Simulation summary

Crystal & Space group & Method & Result \\
\hline
PtS$_{2}$ (platinum disulfide) & P2$_{1}$/c & r2SCAN+D4 & exfoliation energy 23.8 meV/Å² \\
NiRhBi$_{6}$ & Pmc2$_{1}$ & r²SCAN & ρ 10.57 g/cm^3; energy above the lowest-energy combination of other phases 38 meV per atom; crystal binding energy relative to isolated atoms 3.02 eV/atom; DOS at the Fermi level 0.38 per eV per atom \\